DFT-r2SCAN run on layered Li₂MnO₃ (C2/m, No. 12) finished: density = 3.95 g/cm^3, atomisation energy per atom = 4.74 eV per atom; vs measured: density 3.9 g/cm³ (monoclinic)
DFT-PBE run on EuRu4B4 (P42/n) finished: density = 8.78 g/cm^3, atomisation energy per atom = 6.40 eV per atom, density of states at the Fermi level = 0.92 per eV per atom
DFT-PBEsol run on rhombohedral Ba₃Ho₄O₉ (R3, No. 146) finished: density = 7.68 g/cm^3
r²SCAN+rVV10 run on triclinic anhydrous lithium hydroxide (P1, No. 1) finished: density = 1.74 g/cm^3, energy relative to the most stable decomposition products = 40 meV atom⁻¹, atomisation energy per atom = 3.90 eV per atom; vs measured: LiOH (P4/nmm): density 1.46 g/cm³, cohesive energy 266.48 kcal/mol (single crystal, atomization enthalpy at 298.15 K)
DFT-r2SCAN run on monoclinic RbFeF₃ (C2/m, No. 12) finished: density = 4.36 g/cm^3, energy relative to the most stable decomposition products = 28 meV atom⁻¹, atomisation energy per atom = 4.27 eV per atom
r²SCAN+rVV10 run on triclinic TaNbMoSe₆ (P1, No. 1) finished: density = 7.23 g/cm^3, energy relative to the most stable decomposition products = 19 meV atom⁻¹, atomisation energy per atom = 5.03 eV per atom, density of states at the Fermi level = 0.66 per eV per atom
DFT-PBE run on LuIn3Cl6 (R3) finished: density = 3.51 g/cm^3, energy relative to the most stable decomposition products = -8 meV atom⁻¹, atomisation energy per atom = 3.41 eV per atom
r²SCAN+rVV10 run on monoclinic ordered BaTe₀.₅Se₁.₅ (P2₁, No. 4) finished: density = 5.09 g/cm^3, atomisation energy per atom = 4.08 eV per atom